Calculated properties

* the gas-phase ligand exchange HfI4 + Ga(CH3)3 → Hf(CH3)I3 + Ga(CH3)2I: ωB97X-D3(BJ) d(Hf–C) of the new bond in the first product 2.16 Å, MBO(Hf–C) for the new bond in the first product 1.14, Hf Hirshfeld charge (first product) 0.49 e, length of the newly formed Ga–I bond in the second product 2.49 Å, Mayer bond order of the second product's new gallium–iodine bond 1.03, Hirshfeld charge on Ga in the second product 0.47 e